Calculated properties

Ca2IrPtO6 (space group P-3m1) was studied in DFT (PBEsol), where its mass per unit volume equals 7.256 g/cm^3, its avg. NN distance rNN equals 2.125 angstrom, its a equals 5.138 angstrom, its c equals 5.639 angstrom and its average of the 6 shortest interatomic distances from the Ca site equals 2.570 angstrom.